Computed values

| compound | symmetry | method | result |
|---|---|---|---|
| (100)-oriented FeMg5SiO8 surface | Immm | r2SCAN meta-GGA | specific surface energy 2.28 J/m2 |
| LiBeVO4 | I-4 | r2SCAN meta-GGA | volumetric mass density 2.82 g/cm3; formation energy ΔEcp relative to the most competing phases 13 meV atom⁻¹; atomization energy per atom 5.70 eV atom⁻¹ |
| W3NaC2N2 | R3m | r2SCAN meta-GGA | incompressibility 247 GPa |
| WNbGaO6 | Cc | r2SCAN+U | heat of formation -2.27 eV atom⁻¹ |
| (100)-oriented B1 YP surface | - | r2SCAN meta-GGA | specific surface energy 0.81 J/m2 |
| Hf4SbN4Te | P-3m1 | r2SCAN meta-GGA | cell volume per atom 16.4 Å3/atom |
| MoMn2N3 | P63/mmc | r2SCAN meta-GGA | site magnetic moment (max.) 3.43 Bohr magnetons; μ_0M_s 0.00 T; absolute value of the spin polarization at EF 0.00 %; energy of the lowest non-ferromagnetic order relative to the ferromagnetic state -199 meV per magnetic atom |
| NiRb2Se2 | Immm | r2SCAN meta-GGA | total magnetic moment per atom 0.00 μ_B/atom |